Calculated properties

According to DFT-r2SCAN, the H_i-Ag_Zn associate in B4 ZnO (charge 0, Cs symmetry, local vibrational mode: the highest of 4, mainly a stretch of O-H) has a ν_anh(0→1) of the uncoupled mode of 3150 cm-1, a first overtone ν_02 (anharmonic) of 6083 cm-1, an anharmonic fundamental ν_01 after H → D isotopic substitution of 2336 cm-1, a ν(H)/ν(D) (anharmonic) of 1.348 and a (ν_anh − ν_harm)/ν_harm of -6.7 %.
At the DFT-r2SCAN level, the H_i-H_i associate in 2H-MoS2 (2H polytype, at the measured lattice, charge 0, Ci symmetry, local vibrational mode: the highest of 4, mainly a stretch of H-H) shows a ν_anh(0→1) of the uncoupled mode of 3804 cm-1, a first overtone ν_02 (anharmonic) of 7289 cm-1, an anharmonic fundamental wavenumber with deuterium substituted for both hydrogen atoms of 2755 cm-1, a ν(H)/ν(D) (anharmonic) of 1.381 and a (ν_anh − ν_harm)/ν_harm of -7.3 %.